Within HISS, Hf-site Mn in monoclinic HfO2 (total magnetic moment 4 μB for q = -1 and 5 μB for q = -2) (remark: such values missed their lab check) is found to have a vertical emission energy for recombination of a conduction band electron with the defect in charge state -1 of 1.61 eV and an E_opt (vertical), electron photoionization to the conduction band from charge -2 of 4.91 eV.

Within r²SCAN, Ir in an interstitial position in beta-Si3N4 [P6_3/m, #176] (total magnetic moment 1 μB for q = -2 and 0 μB for q = -3, metastable configuration at q = -2) (remark: one charge is never the lowest (negative U); such energies were too low in their lab check) is found to have a vertical emission energy for recombination of a conduction band electron with the defect in charge state -2 of 0.56 eV, an E_opt (vertical), electron photoionization to the conduction band from charge -3 of 2.74 eV, a photon energy of vertical emission on hole capture at charge -3, if radiative of 2.25 eV and a vertical excitation energy from the VBM to the defect level, initial charge state -2 of 4.43 eV.

Within r²SCAN, a Pt–Na defect pair (Pt_Si–Na_i) in Si (total magnetic moment 1 μB for q = +2 and 0 μB for q = +1) (remark: the spin is unsure; the pair isn't bound at some charges; one charge would lose its carrier to a band; such energies were too low in their lab check) is found to have a vertical emission energy for recombination of a conduction band electron with the defect in charge state +2 of 0.75 eV.

Within HISS, an O monovacancy in α-quartz SiO2 [P3_221, #154] (total magnetic moment 0 μB for q = +2 and 1 μB for q = +1) (remark: one charge is never the lowest (negative U); such values missed their lab check) is found to have a vertical emission energy for recombination of a conduction band electron with the defect in charge state +2 of 1.89 eV, an E_opt (vertical), electron photoionization to the conduction band from charge +1 of 7.37 eV, a photon energy of vertical emission on hole capture at charge +1, if radiative of 1.60 eV and a vertical excitation energy from the VBM to the defect level, initial charge state +2 of 7.09 eV.

K on Ga's site in wurtzite GaN [P63mc] (net spin 0 μB at charge +2 and 1 μB at charge +1) was studied in r²SCAN (remark: the spin is unsure; may be a broken-symmetry spin state; one charge would lose its carrier to a band; such energies were too low in their lab check), where its vertical emission energy for recombination of a conduction band electron with the defect in charge state +2 equals 2.21 eV and its vertical excitation energy from the VBM to the defect level, initial charge state +2 equals 0.16 eV.

Within HISS, O-site Te in monoclinic ZrO2 (O site surrounded by 3 Zr atoms averaging 2.09 Å away, m_tot(q = +3) = 1 μB, m_tot(q = +2) = 0 μB, q = +3 not in its ground-state configuration) (remark: it has rearranged away from the named sites; one charge is never the lowest (negative U); such values missed their lab check) is found to have a vertical emission energy for recombination of a conduction band electron with the defect in charge state +3 of 2.60 eV and an E_opt (vertical), electron photoionization to the conduction band from charge +2 of 4.65 eV.

Within DD-r2SCAN, Co on Si's site in 4H-SiC [P63mc] (on the hexagonal site of Si, net spin 0 μB at charge +1 and 1 μB at charge 0) (remark: a lower electronic state was found; such values missed their lab check) is found to have a vertical emission energy for recombination of a conduction band electron with the defect in charge state +1 of 2.12 eV, an E_opt (vertical), electron photoionization to the conduction band from charge 0 of 2.99 eV, a photon energy of vertical emission on hole capture at charge 0, if radiative of 0.51 eV and a vertical excitation energy from the VBM to the defect level, initial charge state +1 of 1.38 eV.